Simulation summary

trigonal SnSi3 (P-3m1, No. 164)
functional: DFT (PBEsol)
lowest ω_opt(Γ) (< 0 if imaginary): 45.17 cm^-1
average κ_L at 300 K: 39.28 W/(m·K)
in-plane (⊥ c) lattice thermal conductivity at 300 K: 45.40 W/(m·K)
κ_L along the c axis at 300 K: 27.04 W/(m·K)
directionally averaged lattice thermal conductivity at 300 K without isotope scattering: 43.24 W/(m·K)

orthorhombic CsTlCaBrI3 (Imm2, No. 44)
functional: DFT-LDA
lowest ω_opt(Γ) (< 0 if imaginary): -36.21 cm^-1

orthorhombic Sn2HfSiO8 (Cmm2, No. 35)
functional: DFT (PBEsol)
lowest ω_opt(Γ) (< 0 if imaginary): 93.50 cm^-1
mean high-frequency relative permittivity: 4.500
average κ_L at 300 K: 17.76 W/(m·K)
directionally averaged lattice thermal conductivity at 300 K without isotope scattering: 18.10 W/(m·K)
long-wavelength index of refraction (isotropic average): 2.121

tetragonal CaCu2SiS4 (I-42m, No. 121)
functional: r2SCAN meta-GGA
lowest ω_opt(Γ) (< 0 if imaginary): 67.25 cm^-1
mean high-frequency relative permittivity: 6.140
long-wavelength index of refraction (isotropic average): 2.478
birefringence (n_e − n_o): -0.093

Ga2AlB3N2Sb4 (Cm)
functional: r2SCAN meta-GGA
lowest ω_opt(Γ) (< 0 if imaginary): 46.42 cm^-1

rhombohedral InVO2 (R-3m, No. 166), sheared by +3% between the [0001] and [1-100] axes
functional: r2SCAN meta-GGA
lowest ω_opt(Γ) (< 0 if imaginary): 61.03 cm^-1

rock-salt InAs (Fm-3m, No. 225), under biaxial strain of -2% in the (001) plane
functional: HSE06 hybrid DFT
lowest ω_opt(Γ) (< 0 if imaginary): 76.48 cm^-1

cubic ZrIrZnIn (F-43m, No. 216)
functional: PET-OMat-S (machine-learned potential)
lowest ω_opt(Γ) (< 0 if imaginary): 96.09 cm^-1